Computed values

crystal	space group	system	method	remark	result	expt.
La6RhZn2	P-62m, #189	neutral interstitial Zn (Zn_i), 27-atom cell, chemical potentials of the pure elements	TM	doubtful: it includes the strain energy of another functional's geometry	defect formation energy -0.56 eV	-
L12 VPd3	-	Cd incorporated on the vanadium sublattice (Cd_V), 1 out of 8	PBEsol+DMFT	-	largest paramagnetic-state d-shell local moment at long times 1.732 μB; instantaneous d-shell moment (maximum over sites) 2.447 μB	-
WMoGeSi3	Cmcm, #63	(010) slab, thickness t = 4.0 Å	DFT-PBEsol	-	electronic DOS in a window of about ±0.2 eV centered on the Fermi energy 1.087 states/eV per atom	-
Sc4S3	Cmmm	Br substituting for S (site 1 of 2), 1 in 12	DFT-PBEsol	-	electronic DOS in a window of about ±0.4 eV centered on the Fermi energy 0.574 states/eV per atom	-
BaO3	Aea2, #41	-	PET-OMat-S (machine-learned potential)	-	average volume per atom 17.7 Å³/atom	-
La3RuIn	P63/mmc, #194	-	r²SCAN+rVV10	-	electronic DOS in a window of about ±0.2 eV centered on the Fermi energy 0.536 states/eV per atom	-
ThRuSi3	I4mm, #107	-	r²SCAN+SOC	-	electronic DOS in a window of about ±0.4 eV centered on the Fermi energy 0.343 states/eV per atom	-
La9AlSn2	P4/mmm, #123	-	MS-PBEl	-	electronic DOS in a window of about ±0.4 eV centered on the Fermi energy 1.158 states/eV per atom	-
Ga4Al4AsPSb6	Cm, #8	-	DFT-PBEsol	-	average volume per atom 27.1 Å³/atom	-
InAlB4N6	P3m1	-	DFT (LDA)	-	computed E_LUMO − E_HOMO 0.162 eV	-
Cd4AsSe2I	I-42m, #121	(100) slab, thickness t = 9.3 Å	DFT-HSE06	-	computed band gap Eg 1.89 eV	-
CaZn2Al2	Cmme	-	DFT (LDA)	-	electronic DOS in a window of about ±0.4 eV centered on the Fermi energy 0.346 states/eV per atom	-
rocksalt SnSe	Fm-3m, #225	-	optB88-vdW	-	formation energy per atom -0.46 eV atom⁻¹	SnSe (Pnma): formation enthalpy -88.6 kJ/mol, or -0.459 eV/atom
Rh3Co2Al5	P2/m, #10	-	DFT (LDA)	-	electronic DOS in a window of about ±0.4 eV centered on the Fermi energy 0.399 states/eV per atom	-
Ba2CaFeO6	Fm-3m	(110) surface, 11.5 Å film	DFT-r2SCAN	-	magnetic moment per atom 0.40 μB per atom	-
Co2PtAl4	C2/m, #12	-	GAM	-	electronic DOS in a window of about ±0.4 eV centered on the Fermi energy 0.458 states/eV per atom	-
Bi2SO6	C2/c, #15	(001) slab, thickness t = 7.8 Å	HISS	-	computed direct gap Eg,dir 5.374 eV	-
YAu2Ga2	P4/nmm, #129	(100) slab, thickness t = 10.6 Å	HISS	-	vacuum work function 4.54 eV	-
V5W2Cr	I4/mmm, #139	Mo incorporated on the Cr sublattice (Mo_Cr), 1 out of 4	DFT-r2SCAN	-	a 4.273 Å; length of lattice vector c 12.04 Å; average of the 8 shortest interatomic distances from the doping site 2.615 Å; atomic volume change ΔΩ/Ω0 0.979 %	-
tetrataenite (NiFe)	-	Co incorporated on the Fe sublattice (Co_Fe), 1 out of 16	DFT-r2SCAN	-	electronic DOS in a window of about ±0.4 eV centered on the Fermi energy 0.594 states/eV per atom; spin polarisation in the vicinity of the Fermi level -56.77 %; net magnetic moment of the simulation cell (spin only) 55.83 μB; largest local spin magnetic moment μ_spin 2.984 μB	-
CaNbB4	P6/mmm, #191	-	SevenNet-l3i5 (machine-learned potential)	without LO-TO splitting	highest-frequency Γ mode without LO–TO splitting 761 cm-1	-
IrCuAl2	Cmme, #67	neutral Al on the Ir site (Al_Ir), simulation box of 32 atoms	HSEsol+SOC	-	electronic DOS in a window of about ±0.4 eV centered on the Fermi energy 0.179 states/eV per atom	-
Ti3VRh4	I4/mmm, #139	-	MACE-MPA-0 (machine-learned potential)	doubtful: the cell and its end members may not have kept one structure	ΔE_mix vs. P4/mmm TiRh and P4/mmm VRh 25.24 meV/atom	-
α-SnS	Pnma, #62	Co incorporated on the Sn sublattice (Co_Sn), 1 out of 16	SOGGA11	doubtful: it includes the strain energy of another functional's geometry	substitution energy 1.53 eV	-